## Ga2AlAs2Sb [#6], neutral As vacancy (site 2 of 4), periodic cell with 24 atoms
DFT-r2SCAN results
average outward relaxation of the first-neighbor shell around the defect: -0.079 Å
maximum atomic displacement in the host lattice: 0.606 Å

## Ta4MoS3Se7 [#160], neutral S vacancy (site 3 of 3), periodic cell with 45 atoms
r2SCAN+D3(BJ) results
average outward relaxation of the first-neighbor shell around the defect: 0.279 Å
maximum atomic displacement in the host lattice: 0.658 Å

## Ge7Si5 [#6], neutral Ge vacancy (site 6 of 7), periodic cell with 24 atoms
DFT-r2SCAN results
average outward relaxation of the first-neighbor shell around the defect: -0.053 Å
maximum atomic displacement in the host lattice: 0.241 Å

## Ag2SnSe3 [#43], neutral Se vacancy (site 1 of 3), periodic cell with 24 atoms
DFT-PBEsol results
average outward relaxation of the first-neighbor shell around the defect: 0.211 Å
maximum atomic displacement in the host lattice: 1.010 Å

## TaWSe3Te [Imm2], neutral W vacancy, 24-atom cell
r2SCAN+rVV10 results
average outward relaxation of the first-neighbor shell around the defect: 0.040 Å
maximum atomic displacement in the host lattice: 0.470 Å

## Cs2HgF5 [P4/mmm], neutral F vacancy (5-fold site), 32-atom cell
DFT-r2SCAN results
average outward relaxation of the first-neighbor shell around the defect: 0.016 Å
maximum atomic displacement in the host lattice: 0.202 Å

## Sr5Zn6 [#65], neutral Zn vacancy (site 3 of 3), periodic cell with 33 atoms
DFT-r2SCAN results
average outward relaxation of the first-neighbor shell around the defect: 0.194 Å
maximum atomic displacement in the host lattice: 0.258 Å

## Ti10PtSb5 [#97], neutral Ti-on-Sb antisite defect (next to 2 Pt and 8 Ti), periodic cell with 32 atoms
DFT-r2SCAN results
average outward relaxation of the first-neighbor shell around the defect: -0.059 Å
maximum atomic displacement in the host lattice: 0.108 Å

## ScCu2Si [#63], neutral Cu vacancy, periodic cell with 32 atoms
DFT-r2SCAN results
average outward relaxation of the first-neighbor shell around the defect: 0.009 Å
maximum atomic displacement in the host lattice: 0.326 Å

## Sr2AuBiO6 [C2/m], neutral Au vacancy, 50-atom cell
DFT-HSE06 results
average outward relaxation of the first-neighbor shell around the defect: 0.118 Å
maximum atomic displacement in the host lattice: 0.164 Å

## Zr3WN6 [#36], neutral Zr vacancy (site 2 of 2), periodic cell with 40 atoms
DFT-PBEsol results
average outward relaxation of the first-neighbor shell around the defect: -0.051 Å
maximum atomic displacement in the host lattice: 1.249 Å

## MgRuFeP2 [#119], neutral Ru vacancy, periodic cell with 25 atoms
DFT-r2SCAN results
average outward relaxation of the first-neighbor shell around the defect: -0.143 Å
maximum atomic displacement in the host lattice: 0.145 Å

## CdHg3Te4 [#160], neutral Te vacancy (site 3 of 4), periodic cell with 32 atoms
DFT-r2SCAN results
average outward relaxation of the first-neighbor shell around the defect: -0.336 Å
maximum atomic displacement in the host lattice: 2.676 Å

## WSe6ICl6 [#2], neutral Cl-on-Se antisite defect (site 3 of 3), periodic cell with 28 atoms
r2SCAN+D3(BJ) results
average outward relaxation of the first-neighbor shell around the defect: 0.343 Å
maximum atomic displacement in the host lattice: 0.568 Å

## Al3As2Sb [Pm], neutral Sb vacancy (site 1 of 2), 48-atom cell
DFT-HSE06 results
average outward relaxation of the first-neighbor shell around the defect: -0.222 Å
maximum atomic displacement in the host lattice: 0.641 Å

## Y3Ru3Ga8 [#12], neutral Ga-on-Ru antisite defect (6-fold site), periodic cell with 28 atoms
DFT-r2SCAN results
average outward relaxation of the first-neighbor shell around the defect: 0.063 Å
maximum atomic displacement in the host lattice: 0.190 Å

## Cd4SnS3Te2 [#8], neutral Cd vacancy (site 2 of 4), periodic cell with 30 atoms
DFT-r2SCAN results
average outward relaxation of the first-neighbor shell around the defect: 0.090 Å
maximum atomic displacement in the host lattice: 0.375 Å

## Ga6AlSb7 [Cm], neutral Sb-on-Ga antisite (site 4 of 6), 42-atom cell
DFT-PBEsol results
average outward relaxation of the first-neighbor shell around the defect: 0.258 Å
maximum atomic displacement in the host lattice: 0.275 Å

## CaIr2In7 [#139], neutral Ir vacancy, periodic cell with 30 atoms
DFT-r2SCAN results
average outward relaxation of the first-neighbor shell around the defect: 0.004 Å
maximum atomic displacement in the host lattice: 0.123 Å

## Ba3Sc2O7 [I4/mmm], neutral Ba vacancy (12-fold site), 24-atom cell
DFT-r2SCAN results
average outward relaxation of the first-neighbor shell around the defect: 0.072 Å
maximum atomic displacement in the host lattice: 0.111 Å

## SrCa3Rh [#2], neutral Rh vacancy, periodic cell with 30 atoms
DFT-r2SCAN results
average outward relaxation of the first-neighbor shell around the defect: 0.106 Å
maximum atomic displacement in the host lattice: 0.304 Å

## Ru2O5 [C2/m], neutral O vacancy (site 2 of 3), 28-atom cell
DFT-r2SCAN results
average outward relaxation of the first-neighbor shell around the defect: -0.065 Å
maximum atomic displacement in the host lattice: 0.122 Å

## V14MoIr [#123], neutral vanadium vacancy (site 2 of 5), periodic cell with 32 atoms
DFT-r2SCAN results
average outward relaxation of the first-neighbor shell around the defect: -0.085 Å
maximum atomic displacement in the host lattice: 0.085 Å

## Rh2Pt [Pnma], neutral Rh vacancy (site 1 of 2), 24-atom cell
DFT-r2SCAN results
average outward relaxation of the first-neighbor shell around the defect: -0.035 Å
maximum atomic displacement in the host lattice: 0.050 Å